Computed values

We ran r2SCAN+rVV10//rev-vdW-DF2 on CH₃C(N)NC* → CH₂C(N)NC* + H* on Al/Ru-terminated RuAl(110) (remark: not checked against measurements; the slab's lower magnetic state isn't used) and found that its reaction energy (each species adsorbed separately) is 0.03 eV.

When the step BH₃* → BH₂* + H* on hfac-precovered Rh(111) (1.3 hfac/nm²) (1.57 nm² cell, hfac: hexafluoroacetylacetonate) is calculated with optB88-vdW//rev-vdW-DF2 (remark: not checked against measurements), the reaction energy (each species adsorbed separately) is -0.06 eV.